First-principles data

transition-state theory on rev-vdW-DF2//r2SCAN+rVV10 predicts that the ligand transfer F* + Htfac → tfac* + HF (tfac = trifluoroacetylacetonate), which hands tfac to a top Si atom (originally bonded to 3 O and 1 F) on crystalline SiO2 in the α-cristobalite form, (101) face, with 4.9 F atoms/nm² (surface area of 1.63 nm² per cell) (remark: r2SCAN+rVV10 missed its lab check on barriers; the products lie above the transition state) has a common logarithm of the reaction frequency per free site in s⁻¹ at 150 °C, gas supplied at 1 Torr of -10.9, a common logarithm of the reaction frequency per free site in s⁻¹ at 250 °C, gas supplied at 1 Torr of -9.0, a common logarithm of the reaction frequency per free site in s⁻¹ at 350 °C, gas supplied at 1 Torr of -7.6, a log10 k_ads→TS (s⁻¹) at 150 °C, adsorbed state as reactant of -3.1, a log10 k_ads→TS (s⁻¹) at 250 °C, adsorbed state as reactant of -0.3 and a log10 k_ads→TS (s⁻¹) at 350 °C, adsorbed state as reactant of 1.6.
DD-PBE0 on HSE06 geometries gives Fe_Ga-O_N in hexagonal GaN (q = +1, S = 5/2, approximate Cs symmetry) a total spin population on the Fe atoms of 4.08 electrons, a total spin population on the Ga atoms of 0.11 electrons, a total spin population on the N atoms of 0.70 electrons and a total spin population on the O atoms of 0.11 electrons.
harmonic transition-state theory on rev-vdW-DF2 predicts that the reaction SiI3CH3* → CH3* + SiI3* on Si-terminated hexagonal MoSi2(10-11) (remark: this method missed its lab check on barriers) has a log10 of the forward rate coefficient in s⁻¹ at 200 °C of -3.6, a log10 of the forward rate coefficient in s⁻¹ at 300 °C of -0.7, a log10 of the forward rate coefficient in s⁻¹ at 400 °C of 1.3 and a log10 of the reactive uptake coefficient per gas-surface collision at T = 300 °C of -12.4.
HSE06 on r2SCAN geometries gives tungsten interstitial in amorphous GeS2 (most stable site in each amorphous cell, cell-averaged) (remark: not checked against measurements; a learned potential made the glass; the guest binds to a flaw of the glass in some cells; inside a band) a trap level Et − Ev (+2/+4) of -0.76 eV.
r2SCAN + transition-state theory predicts that interstitial F in amorphous In-Zn oxide (In:Zn = 2:1) (mean over sites) (remark: a learned potential made the glass; not checked against measurements; a lower hop is often missed; one hop doesn't show how mobile it is) has a log₁₀(k/s⁻¹) for the lowest-barrier F hop to another site, q = -1, 100 °C of -0.1, a log₁₀(k/s⁻¹) for the lowest-barrier F hop to another site, q = -1, 250 °C of 3.6 and a log₁₀(k/s⁻¹) for the lowest-barrier F hop to another site, q = -1, 400 °C of 5.7.
ωB97M-V/SMD//B3LYP-D4 predicts that the third transition state in the aqueous cleavage of the Si-O bond of SiF3-OSi(OH)3 (a cluster model of SiO2) by H2O2 (keeping its O-O bond) (3 further explicit waters, etchant at 1 mol/L, associative path; at this point: H transfer) has a Wiberg bond order between the central Si and the leaving O of 0.42, an IAO partial charge of the central Si of 1.95 e and a leaving O atom charge (IAO) of -0.92 e.
TASK predicts that a single indium vacancy near the interface of fully strained In0.5Ga0.5As on (001)-oriented InP (2.2 Å from the interface 1 plane, in In0.5Ga0.5As, coordinated to 4 As) (remark: one site in one model; a metastable level in HSE06; a broken-symmetry spin state; the same calculation in HSE06 missed its lab check) has an ε(-1/-2) − E_VBM, In0.5Ga0.5As of 0.30 eV.
r2SCAN+rVV10 predicts that the band of the As-H stretch of AsH2 bonded to Si (the lower in wavenumber of 2 such; one mode per cell) at the reacting site after the step AsH3(g) → AsH2* + H* (at neighbouring atoms of two dimers in one row (bare Si and bare Ge)) on clean Si(001)-(2×1) surface (in-plane cell area of 2.4 nm²) (remark: not checked against measurements; the product may have lower forms) has an out-of-plane IR intensity per cell of 0.6 km/mol.